TiO2 in its rutile form, (101) film coherently strained to RhO2, space group P21/c, ideal rutile axes, single domain, T = 0 K, constant strain / PBEsol (remark: the same calculation in r2SCAN+rVV10 missed its lab check; functionals disagree over twofold along one direction; undoped rutile TiO2 comes out much too soft) / mean static permittivity: 359 / static permittivity normal to the film: 620 / static permittivity along a: 363 / static permittivity along b: 191 / static permittivity along c: 520
amorphous In-Ga oxide (In:Ga = 3:1), O atom (bonded to 3 In; to 4 In without the defect; 1.80 Å from the defect) at interstitial H (charge +1; as a hydroxyl; nearest metals In at 2.7 Å, In at 2.8 Å, In at 2.8 Å, In at 3.0 Å and In at 3.0 Å) / HSE06 on r2SCAN geometries (remark: such values missed their lab check; a learned potential made the glass; includes a lasting rearrangement of the glass) / quadrupole coupling C_Q of ¹⁷O: 4.81 MHz
isolated neutral N–Os atom pair, head-on approach along the lowest potential curve found, at the stated c.m. energy / scalar-relativistic CCSD(T) (remark: not checked against measurements; lacks spin-orbit coupling, which matters here) / distance of closest approach (at 1 eV): 1.290 Å / distance of closest approach (at 3 eV): 1.257 Å / distance of closest approach (at 10 eV): 1.172 Å / distance of closest approach (at 30 eV): 1.038 Å / distance of closest approach (at 100 eV): 0.848 Å
Ru(0001) (clean surface), reaction RuO4 → RuO3* + O* at a full inhibitor layer of benzenethiol (bound by PhSH → C6H5* + S* + ½ H2; 1.9 per nm²), 1.57 nm² periodic slab, gas held at 10 Pa / transition-state theory on rev-vdW-DF2//r2SCAN+rVV10 (remark: not checked against measurements; other bonds change too; with estimated vibrations) / log10 of the reverse rate constant in s⁻¹ (250 °C): -4.0
isolated neutral Mg–Zr atom pair, lowest-energy spin-unrestricted solution found / scalar-relativistic PBE0 (remark: unlike r2SCAN's) / net number of unpaired spins (1.5 Å apart): 0.00
gaseous CuMe2, name: dimethylcopper / ωB97M-V without VV10//ωB97X-D3(BJ) (remark: not checked against measurements) / mean static electronic polarizability: 9.80 Å³
cubic molybdenum (Im-3m), uniaxial tension along [100] superimposed on a constant hydrostatic pressure of 4 GPa, other stress components relaxed, stress and strain relative to the hydrostatic state / r2SCAN / strain enthalpy (at 15% tensile strain): 307.1 meV/atom
amorphous InGaZnO4, Ga atom (neighbours O at 1.83, 1.84 and 1.86 Å; H at 1.60 Å; nearest metal Zn at 2.87 Å; 1.6 Å from the defect) at an O vacancy holding one H (charge +1; as H on metal; the missing O was bonded to 1 In, 1 Ga and 1 Zn; nearest metals Ga at 1.7 Å, Zn at 2.1 Å, In at 2.3 Å, Zn at 2.8 Å and Zn at 3.0 Å) / LAK on r2SCAN geometries (remark: such values missed their lab check; a learned potential made the glass) / quadrupole coupling C_Q of ⁷¹Ga: -10.4 MHz / field-gradient asymmetry η: 0.82
antipolar orthorhombic (Pbca) ZrO2 doped with 6.25 cat.% Gd, charge-compensated by oxygen vacancies on 1.56% of the O sites, lattice-matched to the polar phase's (001) plane under +3% biaxial strain, own minimum-energy orientation, cation disorder from a single Zr30Gd2O63 SQS / LDA (remark: not checked against measurements) / shortest edge of the pseudocubic cell: 4.881 Å / middle edge of the pseudocubic cell: 5.194 Å / longest edge of the pseudocubic cell: 5.372 Å
Al at the Cu(001)/TiN(001) coincidence interface, one solute per 0.83 nm² of interface, lattice-matched at 13:9 surface cells with a 33.7° twist, mismatch strain of 1.5% and 1.5% taken up by TiN / PBEsol (remark: not checked against measurements; an idealized interface, with no sites tried inside the TiN) / segregation energy from a substitutional site in bulk Cu (negative if bound) (most stable site): -0.22 eV
cubic vanadium metal (Im-3m), N diffusing interstitially / r2SCAN+rVV10 + harmonic transition-state theory on rescaled r2SCAN geometries and vibrations (remark: the same calculation in r2SCAN missed its lab check on diffusivities; run without spin, though r2SCAN would give the crystal moments) / log10 of the diffusivity in m²/s (100 °C): -26.9 / log10 of the diffusivity in m²/s (400 °C): -17.9 / log10 of the diffusivity in m²/s (800 °C): -13.7 / activation energy of diffusion (Arrhenius slope at 400 °C): 1.50 eV / log10 of the diffusion prefactor D0 in m²/s (400 °C): -6.6
α-cristobalite SiO2(101) with 2.4 OSiMe3 and 2.4 OH per nm², C atom (in a molecule with no bond to the surface; bonded to 2 C and N) of intact adsorbed aniline, coverage 0.61 per nm² / HSE06 ΔSCF on r2SCAN+rVV10 geometries (remark: its lab check passed, but had no case like this; one of several forms of this termination) / core-level C 1s binding energy (from the vacuum level of the adsorbate-free surface, calibrated to one measured line): 290.44 eV